DFT results

With r²SCAN, we obtain for LaZnSn (P-6m2) a Bader partial charge averaged over La sites of 1.45 e, a Bader partial charge averaged over Zn sites of -0.40 e and a Bader partial charge averaged over Sn sites of -1.06 e. With r²SCAN, we obtain for Yb2Cd(BO3)2 (C2/m) a calculated E_g (with SOC) of 0.00 eV. Calculations on Sr3Ca3Pd4 (Amm2) with r²SCAN yield a CIELAB lightness of 77, an a* value of 1, a CIELAB b* (+ yellow, − blue) of 5 and a CIELAB chroma C* of 5. With r2SCAN+rVV10, we obtain for C4H9NO3 (P212121) a calculated smallest direct gap of 5.20 eV. With r2SCAN+rVV10, we obtain for C18H15ClN2O2S (P-1) a shortest C–H distance of 1.08 Å, a shortest C–N distance of 1.33 Å, a NN C–C separation of 1.38 Å, a shortest O–S distance of 1.45 Å and a shortest C–Cl distance of 1.74 Å. Calculations on Cs2Ho2HfS6 (C2/m) with r2SCAN+rVV10 yield a hole effective mass along [010] of 0.56 m₀, a hole eff. mass (a direction) of 0.58 m₀ and a hole effective mass perpendicular to the ab plane of 33 m₀. Calculations on SrAuScTe3 (Pnma) with HSE yield a calculated smallest direct gap of 1.00 eV, a calculated E_g (with SOC) of 0.85 eV and a calculated SOC-corrected minimum direct gap of 0.85 eV. With r²SCAN, we obtain for Li7TcO6 (R3) an atomic volume of 9 Å^3/atom. Calculations on GaVMo3S8 (R3m) with HSE yield a calculated smallest direct gap of 0.67 eV. Calculations on CaMgSe2 (P4/mmm) with r²SCAN yield an electron effective mass for density of states calculations of 0.30 m₀, a conduction band effective density of states N_c at 300 K of 4.2e+18 per cm³, an energy difference between the first and second conduction bands of 1.12 eV, a valence-band hole effective mass of 0.86 m₀, a hole DOS mass m_dh of 1.5 m₀ and a valence-band effective DOS at 300 K of 4.4e+19 per cm³. Calculations on Pd7Cu4Ag (C2/m) with r²SCAN yield a CIELAB lightness of 83, an a* value of 1, a CIELAB b* (+ yellow, − blue) of 6 and a CIELAB chroma C* of 6. Calculations on C5H4N4S (Ibam) with r2SCAN+rVV10 yield a shortest H–N distance of 1.03 Å, a shortest C–H distance of 1.08 Å, a shortest C–N distance of 1.31 Å, a NN C–C separation of 1.40 Å and a shortest C–S distance of 1.66 Å.